Computed values

DFT (PBEsol) run on tetragonal LiAu3La4 [P4/mmm, tetragonal] finished: ρ = 9.054 g/cm3, mean nearest-neighbour distance = 3.186 Å, lattice constant a = 3.779 Å, cell length c = 14.82 Å, ⟨d⟩ from the La site to its 14 NNs = 3.468 Å
DFT (r2SCAN) run on CsRb3AuBr3 [Amm2] finished: ρ = 3.946 g/cm3, mean nearest-neighbour distance = 3.474 Å, lattice constant a = 4.956 Å, b-axis lattice constant = 14.09 Å, cell length c = 9.955 Å, average distance between Cs and its 6 nearest neighbours = 3.583 Å
hybrid DFT (HSE06) run on Y2S2Te [Immm] finished: ρ = 4.078 g/cm3, mean nearest-neighbour distance = 2.788 Å, lattice constant a = 4.186 Å, b-axis lattice constant = 5.338 Å, cell length c = 13.47 Å, ⟨d⟩ from the Y site to its 6 NNs = 2.835 Å
DFT (r2SCAN) run on hexagonal CuAuNa2Te2 [P-6m2, hexagonal] finished: ρ = 6.132 g/cm3, mean nearest-neighbour distance = 2.872 Å, lattice constant a = 4.551 Å, cell length c = 8.480 Å, ⟨d⟩ from the Na site to its 12 NNs = 3.376 Å
r2SCAN+D3(BJ) run on orthorhombic VMoTa2S8 [Pmm2, orthorhombic] finished: ρ = 5.659 g/cm3, mean nearest-neighbour distance = 2.413 Å, lattice constant a = 3.263 Å, b-axis lattice constant = 12.19 Å, cell length c = 5.646 Å, ⟨d⟩ from the Mo site to its 6 NNs = 2.420 Å
DFT (r2SCAN) run on GaPd2Cu [Fm-3m] finished: ρ = 10.49 g/cm3, mean nearest-neighbour distance = 2.611 Å, lattice constant a = 6.030 Å, ⟨d⟩ from the Ga site to its 8 NNs = 2.611 Å
DFT (r2SCAN) run on tetragonal Be2TeO [P-4m2, tetragonal] finished: ρ = 4.943 g/cm3, mean nearest-neighbour distance = 1.977 Å, average distance between Te and its 4 nearest neighbours = 2.355 Å, average distance between O and its 4 nearest neighbours = 1.850 Å
DFT (r2SCAN) run on Ca4SbAs [P4/mmm] finished: ρ = 3.210 g/cm3, mean nearest-neighbour distance = 3.068 Å, lattice constant a = 5.059 Å, cell length c = 7.217 Å, ⟨d⟩ from the Ca site to its 10 NNs = 3.396 Å
DFT (r2SCAN) run on RbTlInNbTe4 [I222] finished: ρ = 5.480 g/cm3, mean nearest-neighbour distance = 2.942 Å, lattice constant a = 8.203 Å, b-axis lattice constant = 8.368 Å, cell length c = 8.899 Å, ⟨d⟩ from the Rb site to its 14 NNs = 4.013 Å
DFT (r2SCAN) run on tetragonal HfTeH2 [I4mm, tetragonal] finished: ρ = 8.621 g/cm3, mean nearest-neighbour distance = 2.180 Å, lattice constant a = 3.588 Å, cell length c = 9.218 Å, ⟨d⟩ from the Te site to its 13 NNs = 2.952 Å
DFT (r2SCAN) run on trigonal InSiCN [P3m1, trigonal] finished: ρ = 5.559 g/cm3, mean nearest-neighbour distance = 1.895 Å, lattice constant a = 3.256 Å, cell length c = 5.494 Å, ⟨d⟩ from the In site to its 4 NNs = 2.144 Å
r2SCAN+D3(BJ) run on rhombohedral ScAs3Se6 [R3m, rhombohedral] finished: ρ = 5.340 g/cm3, mean nearest-neighbour distance = 2.643 Å, lattice constant a = 3.786 Å, cell length c = 55.89 Å, ⟨d⟩ from the As site to its 6 NNs = 2.713 Å